1. substitutional Sn on the Si site 4.5 Å below the Mo/Si-terminated (110) surface of tetragonal MoSi₂: rev-vdW-DF2 Sn height above the topmost atoms of the clean surface -4.51 Å, Sn displacement from the ideal lattice site 0.06 Å, shortest Sn–Mo distance 2.67 Å, shortest Sn–Si distance 2.68 Å, Bader net atomic charge Q(Sn) 0.21 e, max. host atom displacement 0.15 Å
2. ferromagnetic Ni(100) slab with one Sn-for-Ni substitution 3.4 Å below the surface: rev-vdW-DF2 Sn height above the topmost atoms of the clean surface -3.38 Å, Sn displacement from the ideal lattice site 0.06 Å, shortest Sn–Ni distance 2.52 Å, Bader net atomic charge Q(Sn) 0.58 e, change in the slab's magnetic moment -2.7 Bohr magnetons, max. host atom displacement 0.16 Å
3. Sn on one Ti site 0.2 Å below the TiN(100) surface, relaxed Sn position: off-site: rev-vdW-DF2 Sn height above the topmost atoms of the clean surface 1.01 Å, Sn displacement from the ideal lattice site 1.18 Å, shortest Sn–N distance 2.39 Å, Bader net atomic charge Q(Sn) 1.10 e, max. host atom displacement 0.09 Å